compound & method & remark & result \\
\hline
Ni(001) on SrO(001) (rock salt structure) & r²SCAN+rVV10 with HSE06 band edges & - & barrier height Φ_Bn 1.77 eV \\
monolayer MoSSe (Se side down) supported on Ni (111) & r²SCAN+rVV10 with HSE06 band edges & this method failed a lab check: a barrier's change between two contacts, against spectra & barrier height Φ_Bn 0.926 eV; barrier height Φ_Bp 1.02 eV \\
MgAg (111)/KSmS₂ (0001) interface & r²SCAN+rVV10 with HSE06 band edges & this method failed a lab check: a barrier's change between two metals on one substrate; 4f levels left out & barrier height Φ_Bn 2.78 eV; barrier height Φ_Bp 0.308 eV \\
bcc W (110)/Bi₂Al₄O₉ (010) interface & r²SCAN+rVV10 with HSE06 band edges & this method failed a lab check: a barrier's change between two metals on one substrate & barrier height Φ_Bn 2.16 eV; barrier height Φ_Bp 1.70 eV \\